Simulation summary

Compound & Space group & System & Theory & Remark & Binding energy E$_b$ between the vacancy and the B interstitial (zero-point vibrations omitted, positive if binding is favourable) [eV] & Interstitial B–vacancy binding energy including zero-point energy (positive = attractive) [eV] \\
\hline
Mo$_3$Al & Pm$\bar{3}$n & V_Mo–B complex, B with 11 Mo and 1 Al neighbors, one Al leaving its site to form the antisite Al_Mo & r2SCAN meta-GGA & not checked against measurements & 3.25 & 3.32 \\